Computed values

Calculations on a vacuum-separated Hf0.5Zr0.5O2 (-111) slab containing 3 cation layers and constructed from the monoclinic structure (space group P21/c) (interleaved Hf and Zr planes, each face modified by 4 replacement(s) of one O with 2 F per 44 Å² cell) with PBEsol on r²SCAN+rVV10 geometries (remark: not checked against measurements) yield an absolute vacuum-level difference between the two surfaces of 0.05 eV.